Calculations on beta-Ti<sub>3</sub>Au (Pm-3n, cubic) with r²SCAN yield a crystal density of 8.58 g/cm³, an energy relative to competing phases of -108 meV/atom, an E<sub>coh</sub> per atom of 4.73 eV/atom and an electronic density of states at the Fermi level N(E<sub>F</sub>) of 0.85 per eV per atom.
With r²SCAN, we obtain for CoZr7O16 (P1) a crystal density of 5.73 g/cm³ and an E<sub>coh</sub> per atom of 7.09 eV/atom.
Calculations on LaCo2GeN (Cmcm) with r²SCAN yield a crystal density of 7.69 g/cm³, an energy relative to competing phases of 57 meV/atom, an E<sub>coh</sub> per atom of 5.03 eV/atom and an electronic density of states at the Fermi level N(E<sub>F</sub>) of 0.50 per eV per atom.
Calculations on Sr<sub>2</sub>Ag<sub>3</sub>In (Cm, monoclinic) with PBEsol yield a crystal density of 6.66 g/cm³, an energy relative to competing phases of 23 meV/atom and an electronic density of states at the Fermi level N(E<sub>F</sub>) of 0.63 per eV per atom.
With r2SCAN+rVV10, we obtain for Bi<sub>3</sub>W<sub>2</sub>SbO<sub>12</sub> (P1, triclinic) a crystal density of 8.98 g/cm³, an energy relative to competing phases of 7 meV/atom and an E<sub>coh</sub> per atom of 5.27 eV/atom.
With r²SCAN, we obtain for Mn3Pt7 (C2/m) a crystal density of 17.00 g/cm³, an energy relative to competing phases of 21 meV/atom, an E<sub>coh</sub> per atom of 5.49 eV/atom and an electronic density of states at the Fermi level N(E<sub>F</sub>) of 0.66 per eV per atom.
With r2SCAN+rVV10, we obtain for C<sub>4</sub>H<sub>6</sub>O<sub>5</sub>N<sub>6</sub> (P2<sub>1</sub>, monoclinic) a crystal density of 1.83 g/cm³, an energy relative to competing phases of 520 meV/atom and an E<sub>coh</sub> per atom of 4.37 eV/atom.
Calculations on Ca<sub>7</sub>Zn<sub>24</sub>SnO<sub>32</sub> (P1, triclinic) with B3LYP yield a crystal density of 4.75 g/cm³ and an energy relative to competing phases of 92 meV/atom.
With r2SCAN+rVV10, we obtain for Ba<sub>2</sub>CdTe<sub>3</sub> (Pnma, orthorhombic) a crystal density of 5.70 g/cm³, an energy relative to competing phases of -7 meV/atom and an E<sub>coh</sub> per atom of 3.80 eV/atom.
Calculations on tin telluride (Pnma, orthorhombic) with r2SCAN+rVV10 yield a crystal density of 6.31 g/cm³, an energy relative to competing phases of 14 meV/atom and an E<sub>coh</sub> per atom of 3.22 eV/atom. Experimentally, SnTe (Fm-3m) has a density of 6.48 g/cm³ and a cohesive energy of 568 kJ/mol (heats of formation).
With PBEsol, we obtain for ScRhSb (Pnma, orthorhombic) a crystal density of 7.97 g/cm³, an energy relative to competing phases of 22 meV/atom and an electronic density of states at the Fermi level N(E<sub>F</sub>) of 0.48 per eV per atom.
Calculations on PrPdSb (P63/mmc) with r²SCAN yield a crystal density of 8.22 g/cm³, an energy relative to competing phases of 16 meV/atom and an electronic density of states at the Fermi level N(E<sub>F</sub>) of 0.33 per eV per atom.
Calculations on Sb<sub>16</sub>Te<sub>3</sub> (R-3m, rhombohedral) with r2SCAN+rVV10 yield a crystal density of 6.55 g/cm³, an energy relative to competing phases of 2 meV/atom, an E<sub>coh</sub> per atom of 2.78 eV/atom and an electronic density of states at the Fermi level N(E<sub>F</sub>) of 0.05 per eV per atom.
Calculations on Sr<sub>2</sub>AlO<sub>3</sub>Br (P2<sub>1</sub>/c, monoclinic) with r²SCAN yield a crystal density of 4.01 g/cm³, an energy relative to competing phases of 46 meV/atom and an E<sub>coh</sub> per atom of 5.46 eV/atom.
With r²SCAN, we obtain for TiFe<sub>2</sub>Al<sub>5</sub> (I4/mmm, tetragonal) (spin polarisation off) a crystal density of 4.45 g/cm³, an E<sub>coh</sub> per atom of 4.24 eV/atom and an electronic density of states at the Fermi level N(E<sub>F</sub>) of 0.689 per eV per atom.
With r²SCAN, we obtain for Co<sub>32</sub>Ge<sub>8</sub>Si<sub>24</sub>H (Cm, monoclinic) (spin polarisation off) a crystal density of 6.93 g/cm³, an E<sub>coh</sub> per atom of 4.84 eV/atom and an electronic density of states at the Fermi level N(E<sub>F</sub>) of 0.526 per eV per atom.